Calculated properties

PBEsol run on a-HfO2 with 6.7 surface OH sites per nm², band of the Hf-O stretch of OH bonded to Hf (3 modes per cell), 1.2 nm² cell (remark: not checked against measurements; one small patch, and a learned potential made the glass) finished: I_IR per cell (E ⊥ surface) = 67 km/mol
ωB97M-V//ωB97X-D3(BJ) run on gas-phase dissociation GaMe(NH2)⁻ → GaMe + NH2⁻ (remark: not checked against measurements) finished: dissociation energy (T = 0 K) = 2.56 eV
RPBE//r2SCAN+rVV10 run on adsorbate-free Si(001)-(2×1) strained biaxially by −3.0% in the surface plane, reaction Bi (second layer) + Si (top layer) → Bi (top layer) + Si (second layer) (direct exchange between the top two layers; the two bonded atoms swap places directly, with no adatom or vacancy to help), 2.22 nm² cell (remark: not checked against measurements) finished: energy change of the reaction = -1.70 eV
HSE06 on r2SCAN geometries run on amorphous InGaZnO4 of low density (4.75 g/cm³), In atom (bonded to 4 O at 1.98 to 2.12 Å), defect-free, quenched sample 4 (remark: such values missed their lab check, which had only other elements; a learned potential made the glass) finished: ¹¹⁵In NQCC (C_Q) = -347 MHz
r2SCAN run on interstitial H in amorphous In2O3 (remark: a learned potential made the glass; not checked against measurements; the RPA puts such levels lower in energy) finished: σ[ε(+1/-1)] across samples (lowest-energy site for each q, only the hydride for q = -1) = 0.12 eV
r2SCAN run on oxygen vacancy (V_O) in amorphous indium gallium zinc oxide with In:Ga:Zn = 3:1:2, 168-atom sample no. 5, Fermi level at the conduction band minimum, against ½O2 (remark: a learned potential made the glass; not checked against measurements) finished: lowest defect formation energy over all sites, charge state +2 = 1.68 eV, lowest defect formation energy over all sites, charge state 0 = 2.52 eV
harmonic transition-state theory on RPBE//rev-vdW-DF2 run on reaction CHC* + O* → C2* + OH* on the Ru(10-15) surface (remark: a lower path, on which other bonds change too, may exist) finished: log10 k_fwd (s⁻¹ per site, unit coverages) at 200 °C = -10.6, log10 k_fwd (s⁻¹ per site, unit coverages) at 300 °C = -6.5, log10 k_fwd (s⁻¹ per site, unit coverages) at 400 °C = -3.6, 300 °C reverse rate constant per site at unit coverages, log10(k/s⁻¹) = -3.5
PBEsol run on wurtzite AlN with In on 16.7% of the cation sites, (0001) film at +2% biaxial strain, one quasi-random Al40In8N48 cell (remark: the same calculation in r2SCAN+rVV10 missed its lab check) finished: ordinary component of the high-frequency dielectric tensor, E ⊥ c = 5.07, ε_zz^∞ (z ∥ c) = 5.27
RPBE run on Cl at the coincidence interface of Ru(0001) with Al-terminated α-Al2O3(0001), one solute atom per 0.76 nm², matched at 3:1 surface cells, rotated by 30°, Al2O3 strained by -1.6% and -1.6% (remark: not checked against measurements; an idealized interface, with no sites tried inside the Al2O3; the cell's two interfaces act on each other across the thin layer; a lower structure may exist) finished: E_seg at the most favorable segregation site, relative to a substitutional site in bulk Ru (negative if bound) = -1.71 eV
r2SCAN run on 3C-carborundum, Bi on the Si site, charge +1 finished: on-site IFC of Bi (isotropic) = 27.7 eV/Å²
r2SCAN run on amorphous In-Ga-Zn oxide (In:Ga:Zn = 1:3:6), O atom (bonded to 1 In, 1 Ga and 2 Zn; 2.42 Å from the defect) at interstitial H (charge -1; as H on metal; nearest metals Zn at 1.6 Å, Zn at 1.7 Å, Ga at 2.3 Å, Zn at 2.8 Å and In at 3.1 Å) (remark: not checked against measurements; a learned potential made the glass; usually not the lowest form at this charge; without the cell's charged background, about 0.2 eV higher per unit of positive charge; with the core hole its sign may differ) finished: ΔE_B(O 1s, initial state) with respect to the pristine-film O average = 0.24 eV, O 1s BE shift (initial state only, same atom, defective minus pristine) = -0.32 eV
r2SCAN with semicore states run on In-Ga-Zn oxide (amorphous, 1:4:1 metal atomic ratio), O atom (bonded to 2 Ga and 1 Zn at 1.83 to 2.01 Å), defect-free, quenched sample 2 (remark: such values missed their lab check; a learned potential made the glass; the sign means little, as η is near 1) finished: ¹⁷O C_Q = -3.69 MHz
r2SCAN on r2SCAN+rVV10 geometries run on slab model of the orthorhombic Pbcn Hf0.5Zr0.5O2 (100) surface (free-standing, 2 cation layers), indexed on a 4.9 × 5.7 × 5.2 Å cell, Hf and Zr in alternate planes, bare (remark: not checked against measurements) finished: relative energy of the parent bulk polymorph, referenced to bulk monoclinic P21/c = 107.4 meV per cation
HSE06 run on β-trisilicon tetranitride, Ag interstitial, net spin 1 μB at charge -2 and 0 μB at charge -3 (remark: one charge is never the lowest (negative U); such energies were too low in their lab check) finished: vertical excitation energy from the defect level to the CBM, initial charge state -3 = 1.31 eV, classical (Franck-Condon) emission energy for radiative hole capture at charge -3 = 4.46 eV
RPBE//rev-vdW-DF2 run on surface step SiH3OC(CH3)(CHC(CH3)(O))* → SiH2OC(CH3)(CHC(CH3)(O))* + H* on the Ir(211) surface (remark: it probably has a faster way to split; the saddle is mainly another motion than the bond's breaking) finished: E_a,app (from the gas-phase reactant) = -0.68 eV
r2SCAN run on In-Ga-Zn oxide (amorphous, 1:2:1 metal atomic ratio), In atom (neighbours O at 2.16, 2.20, 2.21, 2.24, 2.32 and 2.34 Å; nearest metal Ga at 3.06 Å; 2.68 Å from the defect) at an O vacancy holding one H (charge 0; as H on metal; the missing O was bonded to 1 In and 2 Ga; nearest metals In at 1.7 Å, Ga at 1.8 Å, In at 2.7 Å, Ga at 2.8 Å and Ga at 3.3 Å) (remark: a learned potential made the glass; it may ionize in a larger cell; this form is never the stable one in HSE06) finished: N_s↑ − N_s↓ in the atom's PAW sphere = 0.005 electrons, p-projected spin density integrated over the atomic PAW sphere = 0.000 electrons, d-orbital spin population in the atom's PAW sphere = 0.000 electrons